Task: estimate the B2GP-PLYP-D3(BJ)//ωB97X-D3(BJ) result for dissociative electron attachment to gas-phase SiOI yielding I⁻ and SiO (remark: not checked against measurements).
Answer: thermodynamic threshold energy at 0 K -2.35 eV

Task: estimate the r²SCAN-D4//ωB97X-D3(BJ) result for the gas-phase dissociative ionization e⁻ + SiMeI3 → SiI3⁺ + CH3 + 2 e⁻ (remark: not checked against measurements).
Answer: thermodynamic threshold energy at 0 K 10.59 eV

Task: estimate the PBE0-D3(BJ)//ωB97X-D3(BJ) result for the gas-phase ion-pair formation e⁻ + TiPhCl3 → TiCl3⁻ + Ph⁺ + e⁻ (remark: not checked against measurements).
Answer: thermodynamic threshold energy at 0 K 8.79 eV

Q: What does B2GP-PLYP-D3(BJ)//ωB97X-D3(BJ) give for the gas-phase EI fragmentation pathway SnH3(NCO) + e⁻ → [SnH3]⁺ + NCO + 2e⁻ (remark: not checked against measurements)?
A: The thermodynamic threshold energy at 0 K is 11.58 eV.

Q: What does PBE0-D3(BJ)//ωB97X-D3(BJ) give for the gas-phase dissociative ionization e⁻ + AsCl2(OtBu) → AsCl2⁺ + OtBu + 2 e⁻ (remark: not checked against measurements)?
A: The thermodynamic threshold energy at 0 K is 11.65 eV.

Task: estimate the r²SCAN-D4//ωB97X-D3(BJ) result for the gas-phase dissociative ionization e⁻ + TaO(OMe)3 → Ta(OMe)3 + O⁺ + 2 e⁻ (remark: not checked against measurements).
Answer: thermodynamic threshold energy at 0 K 21.86 eV

Q: What does CCSD(T)//ωB97X-D3(BJ) give for dissociative electron capture by NiI(NH2) in the gas phase giving NiI + NH2⁻ (remark: not checked against measurements)?
A: The thermodynamic threshold energy at 0 K is 2.22 eV.

Q: What does B2GP-PLYP-D3(BJ)//ωB97X-D3(BJ) give for the gas-phase dissociative ionization e⁻ + InMe(Me-amd) → In(Me-amd)⁺ + CH3 + 2 e⁻ (Me-amd: N,N'-dimethylacetamidinato) (remark: not checked against measurements)?
A: The thermodynamic threshold energy at 0 K is 7.86 eV.

Task: estimate the CCSD(T)//ωB97X-D3(BJ) result for dissociative electron attachment to gas-phase BiOF yielding O⁻ and BiF (remark: not checked against measurements).
Answer: thermodynamic threshold energy at 0 K 2.31 eV

Q: What does CCSD(T)//ωB97X-D3(BJ) give for the Hf⁺ + F⁻ ion-pair channel in gas-phase electron–HfF collisions (remark: not checked against measurements; includes a large, rough spin-orbit shift; an atom's spin-orbit lowering may be too small)?
A: The thermodynamic threshold energy at 0 K is 10.03 eV.

Q: What does r²SCAN-D4//ωB97X-D3(BJ) give for the gas-phase ion-pair formation e⁻ + Ta(NtBu)H2 → TaH2⁻ + NtBu⁺ (rearranged) + e⁻ (remark: not checked against measurements; a ground state's spin is unsure)?
A: The thermodynamic threshold energy at 0 K is 11.41 eV.

Task: estimate the B2GP-PLYP-D3(BJ)//ωB97X-D3(BJ) result for the gas-phase dissociative electron attachment e⁻ + InMeCl2 → InCl2⁻ + CH3 (remark: not checked against measurements).
Answer: thermodynamic threshold energy at 0 K -0.74 eV

Q: What does B2GP-PLYP-D3(BJ)//ωB97X-D3(BJ) give for the gas-phase EI fragmentation pathway Ir(OH)3 + e⁻ → [Ir(OH)2]⁺ + OH + 2e⁻ (remark: not checked against measurements; includes a large, rough spin-orbit shift)?
A: The thermodynamic threshold energy at 0 K is 11.72 eV.

Q: What does ωB97M-V//ωB97X-D3(BJ) give for the gas-phase dissociative electron attachment e⁻ + Si(vinyl)Cl → Si(vinyl)⁻ + Cl (remark: not checked against measurements)?
A: The thermodynamic threshold energy at 0 K is 3.64 eV.

Q: What does B2GP-PLYP-D3(BJ)//ωB97X-D3(BJ) give for the gas-phase dissociative electron attachment e⁻ + SbCl2(OMe) → SbCl(OMe)⁻ + Cl (remark: not checked against measurements)?
A: The thermodynamic threshold energy at 0 K is 2.06 eV.

Q: What does r²SCAN-D4//ωB97X-D3(BJ) give for the capture of a free electron by vapor-phase Ti(NCO)4 with dissociation to Ti(NCO)3⁻ + NCO (remark: not checked against measurements)?
A: The thermodynamic threshold energy at 0 K is 2.49 eV.

Q: What does B2GP-PLYP-D3(BJ)//ωB97X-D3(BJ) give for Al(OH)⁺ formation from gas-phase AlF(OH) (e⁻ + AlF(OH) → Al(OH)⁺ + F + 2e⁻) (remark: not checked against measurements)?
A: The thermodynamic threshold energy at 0 K is 13.50 eV.

Q: What does r²SCAN-D4//ωB97X-D3(BJ) give for the gas-phase dissociative ionization e⁻ + Al(vinyl)Cl2 → AlCl2 + C2H3⁺ + 2 e⁻ (remark: not checked against measurements)?
A: The thermodynamic threshold energy at 0 K is 12.38 eV.

Task: estimate the B2GP-PLYP-D3(BJ)//ωB97X-D3(BJ) result for the gas-phase dissociative ionization e⁻ + Hguan → CH3CHNHC(N(CH3)2)NCH(CH3)2⁺ + CH3 + 2 e⁻ (parent molecule: N,N'-diisopropyl-N'',N''-dimethylguanidine) (remark: this method's mean absolute error is over its lab check's limit).
Answer: thermodynamic threshold energy at 0 K 8.84 eV

Q: What does r²SCAN-D4//ωB97X-D3(BJ) give for the gas-phase dissociative electron attachment e⁻ + InF2(OH) → InF(OH)⁻ + F (remark: not checked against measurements)?
A: The thermodynamic threshold energy at 0 K is 1.70 eV.

Task: estimate the B2GP-PLYP-D3(BJ)//ωB97X-D3(BJ) result for the electron-induced fragmentation of gas-phase BaF into F⁺, a neutral barium atom and 2 outgoing electrons (remark: not checked against measurements).
Answer: thermodynamic threshold energy at 0 K 23.26 eV

Task: estimate the ωB97M-V//ωB97X-D3(BJ) result for the gas-phase dissociative ionization e⁻ + MoCl5(NMe3) → MoCl4(NMe3) + Cl⁺ + 2 e⁻ (remark: not checked against measurements).
Answer: thermodynamic threshold energy at 0 K 14.36 eV

Q: What does PBE0-D3(BJ)//ωB97X-D3(BJ) give for the gas-phase dissociative electron attachment e⁻ + Sn(vinyl)3 → Sn(vinyl)2⁻ + C2H3 (remark: not checked against measurements)?
A: The thermodynamic threshold energy at 0 K is 0.75 eV.

Task: estimate the r²SCAN-D4//ωB97X-D3(BJ) result for the gas-phase EI fragmentation pathway PH(CF3) + e⁻ → P(CF3) + H⁺ + 2e⁻ (remark: not checked against measurements).
Answer: thermodynamic threshold energy at 0 K 16.86 eV